Computed values

At the binary-encounter-Bethe (BEB) theory on Hartree-Fock orbitals with an ωB97M-V threshold level, gaseous GaMe2(CH2SiMe3) (name: dimethyl(trimethylsilylmethyl)gallium) (remark: this method missed its lab check) shows a maximum total electron-impact ionization cross section of 23.5 Å². According to binary-encounter-Bethe (BEB) theory on G0W0 levels//ωB97X-D3(BJ), gaseous W(OH) (name: hydroxotungsten) (remark: not checked against measurements; a ground state's spin is unsure) has a maximum total electron-impact ionization cross section of 9.19 Å² and an electron energy E_max at peak ionization cross section of 61 eV. According to binary-encounter-Bethe (BEB) theory on Hartree-Fock orbitals with an ωB97M-V threshold, gaseous PbCl2 (name: lead dichloride) (remark: this method missed its lab check; too low, as an outer core shell is left out) has a maximum total electron-impact ionization cross section of 10.5 Å². At the binary-encounter-Bethe (BEB) theory on Hartree-Fock orbitals with an ωB97M-V threshold level, gaseous As(OEt)3 (name: triethoxyarsine) (remark: this method missed its lab check) shows a maximum total electron-impact ionization cross section of 23.1 Å². According to binary-encounter-Bethe (BEB) theory on G0W0 levels//ωB97X-D3(BJ), gaseous SiMe2(nBu) (name: butyldimethylsilicon) (remark: this method missed its lab check) has a maximum total electron-impact ionization cross section of 22.4 Å². According to binary-encounter-Bethe (BEB) theory on Hartree-Fock orbitals with an ωB97M-V threshold, gaseous SnMe2(NH2)2 (name: diamidodimethyltin) (remark: this method missed its lab check) has a maximum total electron-impact ionization cross section of 14.9 Å². According to binary-encounter-Bethe (BEB) theory on Hartree-Fock orbitals with an ωB97M-V threshold, gaseous BH2(NHtBu) (name: (tert-butylamino)borane) (remark: this method missed its lab check) has a maximum total electron-impact ionization cross section of 15.0 Å². At the binary-encounter-Bethe (BEB) theory on G0W0 levels//ωB97X-D3(BJ) level, gaseous ReOCl2 (name: dichlorooxorhenium) (remark: not checked against measurements) shows a maximum total electron-impact ionization cross section of 13.2 Å² and an electron energy E_max at peak ionization cross section of 74 eV. According to binary-encounter-Bethe (BEB) theory on Hartree-Fock orbitals with an ωB97M-V threshold, gaseous BFI2 (name: fluorodiiodoborane) (remark: this method missed its lab check) has a maximum total electron-impact ionization cross section of 12.2 Å². According to binary-encounter-Bethe (BEB) theory on G0W0 levels//ωB97X-D3(BJ), gaseous TaCl5(thf) (name: pentachloro(tetrahydrofuran)tantalum) (remark: not checked against measurements) has a maximum total electron-impact ionization cross section of 34.2 Å² and an electron energy E_max at peak ionization cross section of 71 eV. At the binary-encounter-Bethe (BEB) theory on G0W0 levels//ωB97X-D3(BJ) level, gaseous FeCl2(CO)3 (name: tricarbonyldichloroiron) (remark: not checked against measurements; a ground state's spin is unsure) shows a maximum total electron-impact ionization cross section of 18.9 Å² and an electron energy E_max at peak ionization cross section of 85 eV. According to binary-encounter-Bethe (BEB) theory on Hartree-Fock orbitals with an ωB97M-V threshold, gaseous SFBr (name: bromofluorosulfur) (remark: this method missed its lab check) has a maximum total electron-impact ionization cross section of 7.78 Å². According to binary-encounter-Bethe (BEB) theory on Hartree-Fock orbitals with an ωB97M-V threshold, gaseous AsH2(vinyl) (name: vinylarsine) (remark: this method missed its lab check) has a maximum total electron-impact ionization cross section of 9.54 Å². According to binary-encounter-Bethe (BEB) theory on G0W0 levels//ωB97X-D3(BJ), gaseous CO(OH)2 (name: carbonic acid) (remark: this method missed its lab check) has a maximum total electron-impact ionization cross section of 6.84 Å². At the binary-encounter-Bethe (BEB) theory on G0W0 levels//ωB97X-D3(BJ) level, gaseous OsO2Cl (name: chlorodioxoosmium) (remark: not checked against measurements) shows a maximum total electron-impact ionization cross section of 11.0 Å² and an electron energy E_max at peak ionization cross section of 84 eV. At the binary-encounter-Bethe (BEB) theory on G0W0 levels//ωB97X-D3(BJ) level, gaseous NSi2H6 (name: disilylaminyl radical) (remark: this method missed its lab check) shows a maximum total electron-impact ionization cross section of 10.7 Å². At the binary-encounter-Bethe (BEB) theory on G0W0 levels//ωB97X-D3(BJ) level, gaseous Os(OH) (name: hydroxoosmium) (remark: not checked against measurements) shows a maximum total electron-impact ionization cross section of 9.53 Å² and an electron energy E_max at peak ionization cross section of 68 eV. At the binary-encounter-Bethe (BEB) theory on Hartree-Fock orbitals with an ωB97M-V threshold level, gaseous ZnCl2(PMe3) (name: dichloro(trimethylphosphine)zinc) (remark: this method missed its lab check) shows a maximum total electron-impact ionization cross section of 20.4 Å². According to binary-encounter-Bethe (BEB) theory on G0W0 levels//ωB97X-D3(BJ), gaseous SnEtCl2 (name: dichloro(ethyl)tin) (remark: this method missed its lab check) has a maximum total electron-impact ionization cross section of 17.2 Å². According to binary-encounter-Bethe (BEB) theory on G0W0 levels//ωB97X-D3(BJ), gaseous GaEt2Cl (name: chlorodiethylgallium) (remark: this method missed its lab check) has a maximum total electron-impact ionization cross section of 18.7 Å². At the binary-encounter-Bethe (BEB) theory on Hartree-Fock orbitals with an ωB97M-V threshold level, gaseous Al(iPr)Cl (name: chloro(isopropyl)aluminium) (remark: this method missed its lab check) shows a maximum total electron-impact ionization cross section of 14.5 Å². At the binary-encounter-Bethe (BEB) theory on G0W0 levels//ωB97X-D3(BJ) level, gaseous PF5 (name: phosphorus pentafluoride) (remark: this method missed its lab check) shows a maximum total electron-impact ionization cross section of 7.83 Å². At the binary-encounter-Bethe (BEB) theory on G0W0 levels//ωB97X-D3(BJ) level, gaseous ZnCl(acac) (name: (acetylacetonato)chlorozinc) (remark: this method missed its lab check) shows a maximum total electron-impact ionization cross section of 20.6 Å². According to binary-encounter-Bethe (BEB) theory on G0W0 levels//ωB97X-D3(BJ), gaseous In(SiCl3)Cl2 (name: dichloro(trichlorosilyl)indium) (remark: this method missed its lab check) has a maximum total electron-impact ionization cross section of 23.1 Å².